PrGaO3 (space group Pnma) was studied in r2SCAN meta-GGA, where its frequency of the strongest IR mode equals 272 1/cm, its IR intensity of the most intense mode equals 540 km/mol, its IR intensity summed over all modes equals 4231 km/mol and its highest polar LO phonon frequency equals 653 1/cm.